DFT results

Task: estimate the HSE result for an O vacancy with added H near the interface of La-doped HfO2/SiO2 on Si(001) (0.2 Å into the amorphous HfO2 from interface 2, the first interface of SiO2 with HfO2) (remark: one site in one model; includes a wider rearrangement of the stack; a lower structure may be missing; not checked against measurements).
Answer: binding energy (positive if bound) relative to interstitial H 4.2 Å into the amorphous HfO2 (Fermi level at the CBM of Si) -0.49 eV